First-principles data

## beta-germanium(IV) nitride (P63/m, No. 176), C_N (site 2 of 2), sublattice concentration 1/16
PBE0@PBE results
theoretical electronic gap between occupied and empty levels: 2.783 eV
cell spin magnetic moment: 1 μB
maximum site-projected spin moment: 0.247 μB

## Ga5InN6 (R3), Zn substituting for Ga (site 2 of 3), 20% Zn
HSEsol results
theoretical electronic gap between occupied and empty levels: 0.000 eV